First-principles data

Formula, Space group, Case, Theory, Remark, Result
rock-salt lead(II) selenide, -, As(Se), r2SCAN+rVV10 with HSE06 band edges, this method missed its lab check, highest stable charge state 0.00 e; lowest stable defect charge state -1 e
Al1 Ga3 P4, No. 215, "Cᵢ, chemically ordered alloy", HSE06, a lower state may be missing; a charge may not be stable; this method missed its lab check, highest stable charge state 2 e
aluminium nitride, -, Be(Al), DD-RSH-CAM, a further charge may be stable; this method missed its lab check, highest stable charge state 1 e
Ge4 S1 Se3, No. 2, "Re(Ge), ordered alloy, Wyckoff position 2i with 1 S and 2 Se neighbors at an average distance of 2.53 Å", r2SCAN+rVV10 with HSE06 band edges, -, highest stable charge state 1 e; lowest stable defect charge state -1 e
GaAl7N8, Cm, "Li on Al's site, an ordered alloy, on the 2a site with 4 N neighbours at a mean 1.90 Å", HSE06, a further charge may be stable, highest stable charge state 1 e
Al2 As1 Sb1, No. 115, "Cd(Al), chemically ordered alloy", HSE06, a further charge may be stable; not checked against measurements, highest stable charge state 0.00 e; lowest stable defect charge state -1 e
Mg1 O2 Zn1, No. 26, "Pt(Zn), chemically ordered alloy", DD-RSH-CAM, -, highest stable charge state 3 e; lowest stable defect charge state -2 e
rhombohedral bismuth triselenide, No. 166, C(Bi), DD-RSH-CAM, this method missed its lab check, highest stable charge state 1 e; lowest stable defect charge state 0.00 e
MgZnSe2, P-4m2, "Sr on Zn's site, an ordered alloy", r2SCAN+rVV10 with HSE06 band edges, a charge may not be stable, highest stable charge state 1 e; lowest stable defect charge state 0.00 e
Bi3 Sb1 Te6, No. 166, "Hᵢ, chemically ordered alloy", r2SCAN+rVV10 with HSE06 band edges, a lower state may be missing; this method missed its lab check, highest stable charge state 1 e; lowest stable defect charge state -1 e
zinc(II) selenide, -, Bi(Zn), HSE06, a further charge may be stable, highest stable charge state 1 e; lowest stable defect charge state 0.00 e
cubic lanthanum(III) oxide, No. 206, Pdᵢ, DD-RSH-CAM, a further charge may be stable; a lower state may be missing; this method missed its lab check, highest stable charge state 4 e
Al8 As7 Sb1, No. 216, "Cᵢ, chemically ordered alloy", r2SCAN with HSE06 band edges, a lower state may be missing, highest stable charge state 1 e
MgZn3Se4, P-43m, "P on Se's site, an ordered alloy", DD-RSH-CAM, a charge may not be stable; a further charge may be stable; this method missed its lab check, highest stable charge state 5 e
Al1 Ga1 Sb2, No. 115, "Bᵢ, chemically ordered alloy", HSE06, a lower state may be missing; the guest may have taken a host atom's site; a further charge may be stable; this method missed its lab check, highest stable charge state 1 e
Mg1 Se8 Zn7, No. 216, "Nb(Zn), alloy with ordered site occupancy, 4b crystallographic site with 4 adjacent selenium atoms, 2.47 Å away on average", HSE06, a charge may not be stable, highest stable charge state 3 e